With HSE06 ΔSCF on r2SCAN+rVV10 geometries, we obtain for a surface Hf atom (bonded to 6 O, and to F of the adsorbate; 1.9 Å below the adsorbate-free surface's top heavy atom; one of 2 alike) beside intact adsorbed octafluorocyclobutane on hydroxylated monoclinic HfO2(-111), with 2.3 terminal OH and 2.3 bridging OH per nm² (coverage 0.76 per nm²) (remark: its lab check passed, but had no case like this; its calibration, in a metal, may not carry over; less sure for a transition metal in a compound) a Hf 4f7/2 binding energy (referenced to the vacuum level of the adsorbate-free surface, calibrated to one measured line) of 21.53 eV.